Computed values

Y₂ScInN₄ in P4/mmm, -1.5% equibiaxial strain in (001); optB86b-vdW; atomic volume: 13 Å³ per atom
LiSnAs in R3̄m, -3% equibiaxial strain in (101̄0); SOGGA; lowest ω_opt(Γ) (< 0 if imaginary): 69.10 cm⁻¹
Ba2GeO4 in I4/mmm, +1% uniaxial strain along [001]; MACE-MPA-0 (machine-learned potential); lowest ω_opt(Γ) (< 0 if imaginary): 96.00 cm⁻¹
YTiSe in P4/nmm; DFT-LDA; net spin moment: 0.1 μB per atom
zinc silicon nitride (ZnSiN₂) in P3m1, at 12 GPa; PET-MAD-S 1.6 (machine-learned potential); atomic volume: 10 Å³ per atom
InAsS in P2₁/m, uniaxially strained by +2.4% along [100], zero transverse strain; DFT-LDA (remark: without LO-TO splitting); ω_max(Γ): 286 cm⁻¹
Na₃TaSe₄ in I4̄2m; GGA-PBEsol; hole effective mass m_h* harmonically averaged over directions: 1.711 m₀; polycrystalline shear modulus in the Voigt-Reuss-Hill approximation: 3.74 GPa; isotropic Young's modulus in the Voigt–Reuss–Hill (VRH) scheme: 10.56 GPa; elastic stiffness c11: 26.84 GPa; elastic stiffness c12: 17.49 GPa
RbMg₄P₂As in P4/mmm; GGA-PBEsol; elastic stiffness c13: 9.25 GPa; elastic stiffness c33: 42.09 GPa; elastic stiffness c44: 4.31 GPa; ν_H: 0.285